Simulation summary

[r²SCAN+rVV10] clean Ru(0001), reaction Hf(NMe2)4 → C8H23HfN4* + H* (by C-H scission; Hf(NMe2)4 = tetrakis(dimethylamido)hafnium) at a full inhibitor layer of benzotriazole (bound by benzotriazole → C6H5N3*; 1.9 per nm²), cell footprint 1.57 nm²: Bader charge of the reacting Ru atom at the transition state = 0.07 e, Bader charge of the reacting C atom at the transition state = 0.30 e, Bader charge of the reacting H atom at the transition state = -0.08 e
[r²SCAN+rVV10] clean Cu(111), reaction RuO4 → RuO3* + O* at a full inhibitor layer of trichloro(propyl)silane (bound by Si(nPr)Cl3 → SiC3H7Cl2* + Cl*; 2.0 per nm²), less one molecule per cell,, cell footprint 1.48 nm² (remark: the inhibitors move aside, over an unknown barrier): Bader charge of the reacting Ru atom at the transition state = 1.49 e, Bader charge of the reacting O atom at the transition state = -1.03 e